| compound | symmetry | system | method | remark | result | experimental value |
|---|---|---|---|---|---|---|
| In$_2$GaAlO$_6$ | R3 | - | DFT (PBEsol) | - | volume 10.8 Å³/atom | - |
| HfZrO$_4$ | R$\bar{3}$m | - | DFT (PBE) | - | volume 11.0 Å³/atom | - |
| 15R-SiC | - | - | hybrid DFT (HSE06) | - | calculated smallest direct gap 4.310 eV | SiC (3C, F-43m): smallest direct gap 6.0 eV (298 K) |
| SrPbSn$_2$O$_6$ | I$\bar{4}$2m | - | PBE+D3(BJ) | doubtful: it includes the strain energy of another functional's geometry | energy of formation -1.90 eV/atom | - |
| ZrSn2STe4Se | - | sheet | DFT (PBE) | doubtful | work function 5.41 eV | - |
| TaW$_3$Se$_8$ | Imm2 | - | rev-vdW-DF2 | doubtful | density of states within about 0.4 eV of the Fermi level 0.262 states/eV per atom | - |
| GaAlBi2 | P3m1 | - | PBEsol+D3(BJ) | without LO-TO splitting | top optical phonon 298 cm-1 | - |
| Fe$_9$NiPtPd | Pm | - | PET-OMat-S (machine-learned potential) | - | volume 12.5 Å³/atom | - |